ordered HfS0.75SeTe0.25 [P3m1], Zr_Hf (site 2 of 4), x_Zr = 6.25% by r²SCAN+D3(BJ) => lattice parameter a 3.729 Å, unit-cell parameter c 24.67 Å, average distance from the dopant site to its 6 nearest neighbors 2.632 Å, volume change per atom 0.033 %
Fe2CoSn [F-43m], Pb substituting for Sn, 1 in 8 by r²SCAN => lattice parameter a 5.992 Å, average distance from the dopant site to its 8 nearest neighbors 2.624 Å, volume change per atom 0.960 %
InGa6N7 [R3], O_N (site 1 of 3), substitution level 1/14 by r²SCAN => lattice parameter a 8.589 Å, unit-cell parameter c 7.958 Å, average distance from the dopant site to its 4 nearest neighbors 2.058 Å, volume change per atom 1.184 %
SrIr4Ga2Ge4, (001) film, thickness: approx. 9 Å, indexing: ordered cell, substitution: Sn for outermost Ge by HSE => calculated bandgap energy 0.00 eV